Relaxed structures from a DFT study of a free-standing (0001) film of 6 cation layers cut from wurtzite (P63mc) GaN; 2×2 cell, with 2 × (OH⁻ added on the positive face and H⁺ added on the negative face) per 35 Å² cell

They can include metastable forms, forms that only their symmetry keeps from distorting, and reference structures, such as a clean host or a free molecule. Many lattices were held, and may come from another functional. Learned potentials proposed many of the starting structures, and made any amorphous part.

A film (24 Ga, 4 H, 24 N and 2 O atoms), relaxed in r2SCAN+rVV10:
54
Lattice="6.3693 0 0 3.1847 5.516 0 0 0 30.8" pbc="T T F"
H 3.194 1.835 6.984
H 6.38 1.834 6.984
N 3.194 1.856 8.005
N 6.379 1.856 8.005
N 4.786 4.608 8.058
N 7.971 4.608 8.06
Ga 3.194 3.748 8.507
Ga 6.378 3.748 8.506
Ga 1.602 0.881 8.551
Ga 4.787 0.882 8.55
N 1.603 0.944 10.56
N 4.787 0.944 10.558
N 3.195 3.673 10.572
N 6.379 3.673 10.57
Ga 3.195 1.855 11.138
Ga 6.379 1.856 11.136
Ga 4.788 4.599 11.084
Ga 7.971 4.6 11.082
N 4.79 4.608 13.132
N 7.972 4.61 13.129
N 3.197 1.844 13.153
N 6.38 1.846 13.15
Ga 1.603 0.924 13.692
Ga 4.79 0.923 13.695
Ga 3.195 3.693 13.675
Ga 6.383 3.691 13.68
N 1.602 0.93 15.715
N 4.793 0.927 15.726
N 3.194 3.689 15.707
N 6.385 3.686 15.718
Ga 6.384 1.849 16.268
Ga 3.195 1.851 16.252
Ga 4.787 4.606 16.252
Ga 7.976 4.604 16.268
N 6.386 1.85 18.322
N 3.195 1.851 18.266
N 4.787 4.608 18.266
N 7.979 4.607 18.322
Ga 4.771 0.944 18.827
Ga 6.363 3.702 18.829
Ga 1.627 0.916 18.85
Ga 3.219 3.674 18.852
N 1.631 0.915 20.85
N 4.772 0.949 20.919
N 3.223 3.673 20.851
N 6.365 3.707 20.92
Ga 6.41 1.843 21.209
Ga 8.002 4.601 21.21
Ga 3.166 1.868 21.56
Ga 4.758 4.627 21.561
O 2.902 1.803 23.357
O 4.494 4.563 23.357
H 3.381 2.506 23.816
H 4.973 5.266 23.816

A film (24 Ga, 4 H, 24 N and 2 O atoms), relaxed in r2SCAN+rVV10:
54
Lattice="6.3693 0 0 3.1847 5.516 0 0 0 30.6" pbc="T T F"
H 3.192 1.821 6.979
H 6.377 1.821 6.979
N 3.193 1.842 8
N 6.377 1.842 7.999
N 4.785 4.593 8.058
N 7.969 4.593 8.06
Ga 1.6 0.869 8.55
Ga 4.785 0.869 8.55
Ga 3.192 3.731 8.509
Ga 6.376 3.731 8.509
N 1.6 0.93 10.554
N 4.785 0.93 10.554
N 3.192 3.658 10.565
N 6.376 3.657 10.566
Ga 3.193 1.84 11.138
Ga 6.377 1.84 11.141
Ga 4.784 4.586 11.083
Ga 7.969 4.586 11.081
N 3.193 1.83 13.149
N 4.784 4.597 13.121
N 7.968 4.596 13.117
N 6.378 1.83 13.157
Ga 1.603 0.907 13.702
Ga 4.783 0.904 13.7
Ga 3.19 3.681 13.673
Ga 6.377 3.683 13.677
N 1.608 0.91 15.735
N 4.783 0.904 15.725
N 3.187 3.681 15.693
N 6.374 3.684 15.701
Ga 6.375 1.847 16.242
Ga 3.203 1.856 16.26
Ga 4.776 4.576 16.274
Ga 7.969 4.578 16.29
N 6.383 1.851 18.241
N 3.212 1.871 18.29
N 4.763 4.574 18.316
N 7.962 4.564 18.327
Ga 1.612 0.925 18.692
Ga 4.805 0.914 18.793
Ga 6.351 3.658 18.901
Ga 3.184 3.68 18.972
N 4.859 0.915 20.738
O 1.64 0.974 20.653
N 6.292 3.614 20.925
N 3.157 3.684 21.215
Ga 6.393 1.783 21.41
Ga 3.287 1.731 21.485
Ga 7.787 4.675 21.491
Ga 4.817 4.776 21.744
O 3.2 0.154 22.647
N 0.47 0.695 22.987
H 6.033 0.446 23.559
H 1.188 1.041 23.621

A film (24 Ga, 4 H, 24 N and 2 O atoms), relaxed in r2SCAN+rVV10:
54
Lattice="6.3693 0 0 3.1847 5.516 0 0 0 30.9" pbc="T T F"
H 3.186 1.821 6.987
H 6.373 1.821 6.987
N 3.187 1.843 8.008
N 6.372 1.843 8.008
N 4.779 4.595 8.062
N 7.964 4.595 8.064
Ga 3.187 3.734 8.511
Ga 6.372 3.734 8.511
Ga 1.595 0.868 8.554
Ga 4.779 0.869 8.553
N 1.594 0.93 10.564
N 4.779 0.931 10.562
N 3.187 3.659 10.575
N 6.371 3.659 10.575
Ga 3.186 1.841 11.143
Ga 6.371 1.841 11.143
Ga 4.779 4.585 11.09
Ga 7.964 4.587 11.085
N 4.779 4.594 13.14
N 7.964 4.597 13.129
N 3.186 1.831 13.159
N 6.371 1.831 13.159
Ga 1.594 0.909 13.705
Ga 4.779 0.908 13.7
Ga 3.182 3.679 13.684
Ga 6.376 3.679 13.683
N 1.594 0.911 15.733
N 4.779 0.913 15.728
N 3.176 3.675 15.719
N 6.381 3.675 15.719
Ga 3.188 1.838 16.267
Ga 6.37 1.838 16.267
Ga 4.779 4.579 16.262
Ga 7.963 4.597 16.287
N 3.189 1.838 18.297
N 6.37 1.838 18.296
N 4.779 4.562 18.261
N 7.964 4.614 18.369
Ga 1.594 0.884 18.806
Ga 4.779 0.957 18.86
Ga 3.201 3.667 18.872
Ga 6.357 3.667 18.872
N 1.595 0.834 20.73
N 3.18 3.674 20.908
N 6.379 3.674 20.907
N 4.779 1.017 21.21
Ga 7.964 4.646 21.259
Ga 3.024 1.857 21.511
Ga 6.535 1.857 21.512
Ga 4.78 4.589 21.485
O 1.594 2.195 22.958
O 4.782 4.995 23.297
H 1.594 1.372 23.491
H 4.782 4.258 23.913
